Calculated properties

1. Mn2V3AlS8 in R-3m: DFT-LDA calculated bandgap 0.00 eV
2. CuMg2S4Sc in I-42m, No. 121: GGA-PBEsol harmonic mean of the directional hole effective masses 1.768 m₀, arithmetic mean of the Voigt and Reuss shear moduli 16.04 GPa, Young's modulus E in the Hill approximation 44.54 GPa, elastic stiffness constant C11 77.87 GPa, elastic stiffness constant C12 58.76 GPa
3. CeCu2La3O8 in Amm2, No. 38: GGA-PBEsol magnetic moment per atom 0.00 μB per atom
4. Ta5V3 in P4/mmm, No. 123: DFT-LDA average DOS within approximately ±0.2 eV of the Fermi level 1.613 states/eV per atom
5. AlPd3 in I4/mmm, No. 139: EAM (force field) (remark: doubtful: it relaxed to a cell whose proportions differ from the given one's by over 8%; without LO-TO splitting) highest-frequency Γ mode without LO–TO splitting 278 cm^-1
6. Co2Fe9Mn in P4/mmm, No. 123: GGA-PBEsol magnetic moment per atom 2.04 μB per atom
7. Ca3In2O5Se in P4/mmm, No. 123: GGA-PBEsol ρ 4.756 g/cc, mean distance to the closest neighbouring atom 2.307 Å, lattice parameter a 4.100 Å, cell length c 10.57 Å, avg. 1NN shell distance (Ca site) 2.783 Å
8. Co2Ru3 in I4/mmm, No. 139, +2.4% axial strain in the [001] direction: PET-OMat-S (machine-learned potential) energy difference ΔE with respect to the unstrained lattice 4.629 meV atom⁻¹, uniaxial stress (+ tensile, − compressive) 4.733 GPa